Simulation summary

| Crystal | Space group | Method | Remark | Energy of formation [eV per atom] |
|---|---|---|---|---|
| Ba2RuMnBi4 | I-4m2 | GGA-PBE | doubtful | -0.16 |